Simulation summary

According to PBE0-D3(BJ)//ωB97X-D3(BJ), RhCp(CO)2 + HBr → RhBr(CO)2 + CpH (gas phase) (remark: the same calculation in ωB97M-V missed its lab check on activation energies; a lower saddle may exist) has a ΔH‡(298 K) relative to separated reactants on the singlet surface of 80.9 kJ/mol. According to PW6B95-D3(BJ)//ωB97X-D3(BJ), the gas-phase addition pathway from OsO4 + HBr to OsO3(OH)Br (remark: not checked against measurements) has a ΔH‡(298 K) relative to separated reactants on the singlet surface of 79.3 kJ/mol. At the r²SCAN-D4//ωB97X-D3(BJ) level, the gas-phase oxidative addition MoHCp(CO)2 + H2O → MoH2Cp(OH)(CO)2 (remark: the same calculation in ωB97M-V missed its lab check on activation energies) shows a ΔH‡(298 K) relative to separated reactants on the singlet surface of 8.8 kJ/mol. At the r²SCAN-D4//ωB97X-D3(BJ) level, RhH(PF3)3 + NH3 → RhH2(NH2)(PF3)3 (gas phase, oxidative addition) (remark: the same calculation in ωB97M-V missed its lab check on activation energies; the saddle lies below the product) shows a ΔH‡(298 K) relative to separated reactants on the singlet surface of 101.2 kJ/mol. According to PBE0-D3(BJ)//ωB97X-D3(BJ), the metathesis reaction InH2(CH3) + SiH4 → InH3 + SiH3CH3 in the gas phase (remark: not checked against measurements) has a ΔH‡(298 K) relative to separated reactants on the singlet surface of 113.4 kJ/mol. According to PBE0-D3(BJ)//ωB97X-D3(BJ), the gas-phase protolysis SiH3N(CH3)2 + PH3 → CH3N(CH3)SiH2PH2 + H2 (remark: the same calculation in ωB97M-V missed its lab check on activation energies) has a ΔH‡(298 K) relative to separated reactants on the singlet surface of 183.6 kJ/mol. According to PW6B95-D3(BJ)//ωB97X-D3(BJ), the gas-phase silylation Cu(acac)2 + SiH2Cl2 → Cu(SiHCl2)(acac) + Hacac (Hacac: acetylacetone (enol), acac: acetylacetonate) (remark: not checked against measurements) has an enthalpy of the doublet transition state relative to the separated reactants at 298 K of 133.9 kJ/mol. At the CCSD(T)//ωB97X-D3(BJ) level, the gas-phase abstraction Al(CH3CH(CH3)O)(CH3)2 + H -> Al(CH3CH(CH2)O)(CH3)2 + H2 (remark: the same calculation in ωB97M-V missed its lab check on activation energies) shows an enthalpy of the doublet transition state relative to the separated reactants at 298 K of 37.2 kJ/mol. According to r²SCAN-D4//ωB97X-D3(BJ), the gas-phase protolysis MoH2(EtCp)2 + CH3OH → MoH(CH3O)(EtCp)2 + H2 (remark: the same calculation in ωB97M-V missed its lab check on activation energies) has a ΔH‡(298 K) relative to separated reactants on the singlet surface of 194.5 kJ/mol. According to ωB97M-V//ωB97X-D3(BJ), the gas-phase protolysis of the aluminum complex Al(N(CH3)2)3 by CH3SH to give Al(N(CH3)2)2(CH3S) + HN(CH3)2 (remark: this method missed its lab check on activation energies) has a ΔH‡(298 K) relative to separated reactants on the singlet surface of -12.8 kJ/mol. According to PW6B95-D3(BJ)//ωB97X-D3(BJ), the gas-phase conversion of Ta(CH3O)(CH3)3Cl to Ta(CH3O)2(CH3)3 via protonolysis by CH3OH with release of HCl (remark: the same calculation in ωB97M-V missed its lab check on activation energies) has a ΔH‡(298 K) relative to separated reactants on the singlet surface of 16.6 kJ/mol. According to PW6B95-D3(BJ)//ωB97X-D3(BJ), the gas-phase conversion of Ni(CH2CHCH2)2 to Ni(CH2CHCH2)(PH2) via protonolysis by PH3 with release of CH3CHCH2 (remark: the same calculation in ωB97M-V missed its lab check on activation energies) has a ΔH‡(298 K) relative to separated reactants on the singlet surface of 95.3 kJ/mol.